{"formula": "Ge dangling bond (backed by two Si and one Ge) with N in place of the Ge near the interface of SiO2 on relaxed Si0.75Ge0.25(001)", "case": "distance from interface 1 into the Si0.75Ge0.25: 0.9 Å", "xc": "TASK", "remark": "one site in one model; shallow levels aren't counted", "charge state with the lowest formation energy at every Fermi level in the Si0.75Ge0.25 gap [e]": 0.00}